## SnPb3F8 (Pm-3m)
PET-MAD-S 1.6 (machine-learned potential) results
energy of formation: -2.5 eV/atom

## tetragonal Cs3TlSn2Cl12 (P-4m2)
r²SCAN+rVV10 results
energy of formation: -1.7 eV/atom